Simulation summary

r2SCAN+rVV10 run on hydroxylated α-Al2O3(0001), with 15.3 bridging OH per nm², reaction O-AlMe(OiPr)* → O-AlHMe* + Me2C=O (β-hydride elimination; following O-H* + AlMe2(OiPr) → O-AlMe(OiPr)* + CH4; the grafted Al is bonded to one O and one OH of the surface), 1.37 nm² cell finished: net Bader charge of the reacting Al atom at the saddle point = 2.50 e, net Bader charge of the reacting C atom at the saddle point = 0.97 e, net Bader charge of the reacting O atom at the saddle point = -1.31 e, net Bader charge of the reacting H atom at the saddle point = -0.67 e